Formula; System; Method; Remark; Transverse Lorentz-force magnetoresistance Δρ/ρ (mean over three axes, B × MFP = 100 T nm) [%]; Transverse Lorentz-force magnetoresistance Δρ/ρ (mean over three axes, B × MFP = 1000 T nm) [%]; Longitudinal Lorentz-force magnetoresistance Δρ/ρ_0 (three-axis mean, B × mean free path = 100 T nm) [%]; Longitudinal Lorentz-force magnetoresistance Δρ/ρ_0 (three-axis mean, B × mean free path = 1000 T nm) [%]
tetragonal SnP; after r2SCAN structural relaxation; PBEsol + Boltzmann transport with a constant mean free path; not checked against measurements; 0.39; 14; 0.083; 3.2